Computed values

Co3W [#187] was studied in rVV10, where its formation energy equals 0.2 eV per atom.
Within MACE-MPA-0 (machine-learned potential), Hg3CdS2Se2 [R-3m] is found to have a formation energy of -0.1 eV per atom.
Ni2PtFe3 [#156] was studied in SevenNet-l3i5 (machine-learned potential), where its formation energy equals 0.0 eV per atom.
WTaC2 [#44] was studied in MACE-MPA-0 (machine-learned potential), where its formation energy equals -0.2 eV per atom.
Within r2SCAN meta-GGA, Li2Ge2Te3 [C2/m] is found to have a formation energy of -0.4 eV per atom.
Within r2SCAN meta-GGA, TlVBr6 [F-43m] is found to have a formation energy of -0.9 eV per atom.
SnPt7 [#225] was studied in HSE06 hybrid DFT (remark: doubtful: it includes the strain energy of another functional's geometry), where its formation energy equals -0.3 eV per atom.
Within AM05, ordered Sc3Zn0.5Hg0.5N [#155] (remark: doubtful: it includes the strain energy of another functional's geometry) is found to have a formation energy of -1.3 eV per atom.
Within RPA@r²SCAN, ScKC2O6 [#148] is found to have a formation energy of -2.3 eV per atom.
Sc3As2Se [#194] was studied in WC (remark: doubtful: it includes the strain energy of another functional's geometry), where its formation energy equals -1.6 eV per atom.
Within HSE06 hybrid DFT, InKSe2 [#122] is found to have a formation energy of -1.0 eV per atom.
Within r2SCAN meta-GGA, CrInFBrCl [#25] (in the ferromagnetic phase) is found to have a formation energy of -1.5 eV per atom.
Within HSE06 hybrid DFT, ordered Cd0.2Hg0.8Te [#82] is found to have a formation energy of -0.3 eV per atom.
Within OFR2, SnRb2BrI3 [#107] (remark: doubtful: it includes the strain energy of another functional's geometry) is found to have a formation energy of -1.3 eV per atom.
Within r2SCAN meta-GGA, PtV8 [#139] is found to have a formation energy of -0.2 eV per atom.
Ti2LaBaO6 [#123] was studied in r2SCAN meta-GGA, where its formation energy equals -3.5 eV per atom.